HSE gives a Si atom (bonded to 4 O at 1.61 to 1.64 Å; 2.0 Å into the amorphous SiO2 from the interface) in a stack of SiO2/Si(001) (remark: one small model of the interface) a silicon partial atomic charge (IAO scheme, ground state) of 1.83 e.

HSE predicts that a Si atom (bonded to 4 Si at 2.33 to 2.37 Å; 1.9 Å into the Si from the Si/SiO2 interface at the channel's lower face) in a stack of La-doped HfO2/SiO2 gate stack on Si(001) (remark: one small model of the interface) has a silicon partial atomic charge (IAO scheme, ground state) of -0.11 e.

HSE predicts that a Si atom (bonded to 1 N at 1.71 Å and 3 Si at 2.35 to 2.36 Å; 1.1 Å into the Si0.75Ge0.25 from the interface) in a stack of nitrided SiO2 on Si0.75Ge0.25(110) strained to Si (remark: one small model of the interface) has a silicon partial atomic charge (IAO scheme, ground state) of 0.40 e.

HSE gives a Si atom (bonded to 3 O at 1.62 to 1.65 Å; 1.4 Å from the defect's centre; 4.6 Å into the amorphous SiO2 from the interface at the C face (000-1) of 4H-SiC) at an O vacancy (charge 0; 3.8 Å into the amorphous SiO2 from the interface at the C face (000-1) of 4H-SiC) in a stack of SiO2/4H-SiC stack with (0001) and (000-1) interfaces (remark: one small model of the interface) a silicon partial atomic charge (IAO scheme, ground state) of 1.38 e.